First-principles data

The initial uptake of MoO2Cl2 after the inhibitor butylphosphonic acid (100 Pa; a layer with a one-molecule gap in each cell wherever it stays) on bare Mo(110) versus AlN(0001), with NH$_2$ on three in four of the top Al atoms and NH$_3$ on the rest (precursor at 10 Pa) was studied in transition-state theory on optB88-vdW//r²SCAN+rVV10 (no better than guessing on published processes) (remark: r2SCAN+rVV10 missed its lab check on sticking probabilities; first steps on ideal surfaces, not a film's selectivity; the limits are for a further step that takes 1 s or no time; this approach missed its lab check on selectivity), where its lower limit of log10 of the uptake rate on Mo(110) over that on AlN (250 °C) equals -9.2 and its upper limit of log10 of the uptake rate on Mo(110) over that on AlN (250 °C) equals -6.2.